Computed values

ScNiGa (space group Pnma, #62)
functional: r2SCAN
mass density: 6.18 g/cm3
formation energy with respect to competing phases: -27 meV per atom
cohesive energy (E_coh): 4.52 eV per atom
D(E_F): 0.59 per eV per atom

Nb2FeCo (space group R-3m, #166)
functional: r2SCAN
mass density: 8.64 g/cm3
formation energy with respect to competing phases: 59 meV per atom
cohesive energy (E_coh): 5.61 eV per atom
D(E_F): 0.80 per eV per atom

Ta2MoN5 (space group C2), no spin
functional: r2SCAN
mass density: 8.74 g/cm3
cohesive energy (E_coh): 6.62 eV per atom

PO (space group P-1, #2)
functional: r2SCAN+rVV10
mass density: 2.65 g/cm3
formation energy with respect to competing phases: 33 meV per atom
cohesive energy (E_coh): 4.68 eV per atom

NbIn2Sn (space group P-1, #2), without spin polarization
functional: r2SCAN
mass density: 7.79 g/cm3
cohesive energy (E_coh): 3.66 eV per atom
D(E_F): 0.367 per eV per atom

BiCoGeO5 (space group Pm)
functional: r2SCAN+U+rVV10
mass density: 7.47 g/cm3
formation energy with respect to competing phases: 135 meV per atom

K3Ni3GeTa3O17 (space group P3m1, #156)
functional: r2SCAN
mass density: 6.62 g/cm3
formation energy with respect to competing phases: 57 meV per atom
cohesive energy (E_coh): 5.51 eV per atom

Sc2Au3P4 (space group P-1, #2)
functional: r2SCAN+rVV10
mass density: 7.11 g/cm3
formation energy with respect to competing phases: 93 meV per atom
cohesive energy (E_coh): 4.50 eV per atom
D(E_F): 0.09 per eV per atom